With optB86b-vdW on r²SCAN geometries, we obtain for Re diffusion via vacancies in NbSi2 (niobium disilicide) [P6_222] (substituting for Nb, as a complex with a vacant Nb site) (remark: not checked against measurements) a solute-vacancy binding energy (positive if they attract) of 0.34 eV. With PBEsol on r²SCAN geometries, we obtain for Bi migration by the vacancy mechanism in TaN [P-6m2] (on Ta's site, paired with a vacancy of Ta) (remark: not checked against measurements; a structure wasn't relaxed in its final electronic state) a solute-vacancy binding energy (positive if they attract) of 0.87 eV. With r²SCAN, we obtain for Cr diffusion via vacancies in TaSi2 (tantalum disilicide) [P6_222] (substituting for Ta, as a complex with a vacant Ta site) (remark: not checked against measurements) a solute-vacancy binding energy (positive if they attract) of 0.17 eV. With r²SCAN, we obtain for Y diffusion via vacancies in V2N (divanadium nitride) [P-31m] (substituting for V, as a complex with a vacant V site) (remark: not checked against measurements) a solute-vacancy binding energy (positive if they attract) of 1.20 eV. Calculations on Pt migration by the vacancy mechanism in TiTaN2 [I41/amd] (an ordered alloy, on N's site, paired with a vacancy of N) with RPBE on r²SCAN geometries (remark: not checked against measurements) yield a solute-vacancy binding energy (positive if they attract) of 0.43 eV.